Computed values

DFT-HSE06 predicts that La-for-Hf substitution in the amorphous HfO₂ layer of an Pt(111)-electrode stack (within the amorphous HfO₂ layer, d = 8.9 Å from the electrode's outermost plane, interface 2, 7 O neighbours, 9.9×10¹³ cm^-2) (remark: one site in one model; run without spin) has a number of Bader electrons that the electrode gains from the defect of -0.42, a length of the La atom's shortest bond, to O of 2.35 Å and a Bader charge of the La atom of 2.26 e.
DFT-PBEsol gives Ti_Al in the TiN(001)/a-Al₂O₃/TiN(001) stack (2.0 Å from the electrode's outer plane at interface 1, at a site bonded to 4 O, 8.6×10¹³ per cm²) (remark: one site in one model; the defect moves or rebonds away from this site) a number of Bader electrons that the electrode gains from the defect of 0.03 and a Bader charge of the Ti atom of 1.91 e.
LAK predicts that N_O in the Mo(110)/a-SiO₂/Mo(110) stack with 1.8 excess O per nm² (distance to the outermost electrode plane 1.5 Å, interface 1, neighbours: 2 Mo, 1 Si, sheet density 8.9×10¹³ cm⁻²) (remark: one site in one model) has a number of Bader electrons that the electrode gains from the defect of -0.38 and a Bader charge of the N atom of -1.89 e.
LAK predicts that N at O's lattice site in an m-HfO₂(001) stack between TiN(111) electrodes (distance to the outermost electrode plane 1.1 Å, interface 1, neighbours: 2 Hf, 1 Ti, sheet density 6.3×10¹³ cm⁻²) (remark: one site in one model; the defect moves or rebonds away from this site) has a number of Bader electrons that the electrode gains from the defect of -1.03 and a Bader charge of the N atom of -1.83 e.
DFT-HSE06 gives oxygen vacancy in a metal-insulator-metal structure with amorphous Al₂O₃ and W(110) electrodes (within the amorphous Al₂O₃ layer, d = 3.7 Å from the electrode's outermost plane, interface 1, 3 Al neighbours, 8.8×10¹³ cm^-2) (remark: one site in one model; unstable Bader basins) a number of Bader electrons that the electrode gains from the defect of -0.04.
DFT-HSE06 gives interstitial O in a stack of amorphous Al2O3 between Mo(110) electrodes (1.3 Å from the electrode's outer plane at interface 2, 8.9×10¹³ per cm²) (remark: one site in one model) a number of Bader electrons that the electrode gains from the defect of -1.01 and a Bader charge of the O atom of -1.30 e.
LAK gives interstitial F in an Ru(0001)-electroded amorphous SiO₂ stack with an areal O excess of 1.1 nm⁻² (interface 1, 1.7 Å from the electrode's surface plane, 10.5×10¹³ /cm²) (remark: one site in one model) a number of Bader electrons that the electrode gains from the defect of -0.67 and a Bader charge of the F atom of -0.70 e.
LAK gives oxygen vacancy in a metal-insulator-metal structure with amorphous Al₂O₃ and Pt(111) electrodes (within the amorphous Al₂O₃ layer, d = 7.5 Å from the electrode's outermost plane, interface 1, 3 Al neighbours, 9.9×10¹³ cm^-2) (remark: one site in one model; includes another atom's leaving its site; run without spin) a number of Bader electrons that the electrode gains from the defect of 1.17.